Calculations on InRe3Te4Br2 in C2/m with HSE06 yield a calculated smallest direct band-gap energy E_g,dir of 1.63 eV.

Calculations on AgV3Se6 in P-31m with r2SCAN+rVV10 yield a total magnetic moment per atom of 0.41 μB/atom.

Calculations on WTe2Cl6 in P-1 with r2SCAN+U+rVV10 yield a calculated smallest direct band-gap energy E_g,dir of 0.78 eV.

With r2SCAN, we obtain for TiCrP in Pnma a bulk modulus of 152 GPa.

Calculations on SmOBr in P4/nmm with HSE06 (remark: 4f levels left out) yield a calculated smallest direct band-gap energy E_g,dir of 5.53 eV.

When Ag2Te (P21/c) is measured, the cohesive energy is 2.82 eV per atom (heats of formation). When Ag2Te (hessite, P21/c) is measured, the density is 8.4 g/cm³ (calculated from X-ray cell). Calculations on Ag2Te in Pn-3m with PBE yield a theoretical density of 5.03 g cm⁻³, an E_hull (compound itself excluded from the hull) of 116 meV atom⁻¹ and a cohesive energy E_c of 2.43 eV per atom.

With r2SCAN+U+rVV10, we obtain for monoclinic Li2MnO3 a total magnetic moment per atom of 0.00 μB/atom.

With HSE06, we obtain for Zn3AsI3 in Pm a calculated energy band gap of 2.44 eV.

With r2SCAN+U, we obtain for BaTiF5 in Imma a total magnetic moment per atom of 0.00 μB/atom.

Calculations on L21 Co2TiAl with r2SCAN yield a theoretical density of 6.49 g cm⁻³, an E_hull (compound itself excluded from the hull) of -86 meV atom⁻¹, a cohesive energy E_c of 5.04 eV per atom and a density of states at the Fermi level of 0.25 per eV per atom.

Calculations on europium fluorochloride in Pnma with r2SCAN yield a theoretical density of 5.97 g cm⁻³, an E_hull (compound itself excluded from the hull) of 36 meV atom⁻¹ and a cohesive energy E_c of 4.92 eV per atom.

Calculations on NaBiTi2O6 in R-3 with a learned potential, on a structure that the potential relaxed and DFT didn't yield a MLIP-relaxed volume (no DFT relaxation) of 13.28 Å3/atom, a MLFF formation energy E_form of the MLFF-optimised structure without DFT re-optimisation of -2.565 eV per atom and an energy relative to competing phases from a machine-learning potential, on a geometry optimized with the potential but not with DFT of 35 meV atom⁻¹.